Simulation summary

1. Sr-Ca-Ni-Ir compound SrCa₂Ni₃Ir₃ (P2): r2SCAN meta-GGA density 10.09 g/cm^3, energy above the lowest-energy combination of other phases 19 meV/atom, crystal binding energy relative to isolated atoms 4.93 eV/atom, density of states at the Fermi level 0.48 per eV per atom
2. barium lead oxide BaPbO₃ (R3̄c): r2SCAN meta-GGA density 8.26 g/cm^3, energy above the lowest-energy combination of other phases -29 meV/atom, crystal binding energy relative to isolated atoms 4.59 eV/atom [experimental value: BaPbO3 (perovskite, Pm-3m): density 8.3 g/cm³]
3. BiSb3S6 (P21/m): r2SCAN+rVV10 density 5.14 g/cm^3, energy above the lowest-energy combination of other phases 2 meV/atom, crystal binding energy relative to isolated atoms 3.29 eV/atom
4. Ta3Au (P4mm): r2SCAN meta-GGA density 17.28 g/cm^3, energy above the lowest-energy combination of other phases 38 meV/atom, crystal binding energy relative to isolated atoms 6.90 eV/atom, density of states at the Fermi level 0.85 per eV per atom